Computed values

| crystal | space group | functional | remark | result |
|---|---|---|---|---|
| V₂O₅ | Cc | r2SCAN+SOC | - | intrinsic carrier concentration ni at T = 900 K 3.7e+15 cm^-3 |
| SrCu₂O₄ | I4₁/a | r2SCAN+SOC | The undoped crystal's own electrons and holes change the coefficient by 10 μV/K or more up to 10¹⁸ per cm³ at 600 K and up to 10¹⁹ at 900 K, and the second set's often at heavier doping and lower temperature too. Those values, of which some even have their sign reversed, hang on the gap, and on giving electrons and holes the same relaxation time. r2SCAN usually makes a gap too narrow. HSE06 gives these bands a gap of 2.30 eV; The holes are so heavy that they may hop rather than move in bands, which the calculation assumes | intrinsic carrier concentration ni at T = 600 K 1.3e+17 cm^-3; intrinsic carrier concentration ni at T = 900 K 5.5e+18 cm^-3 |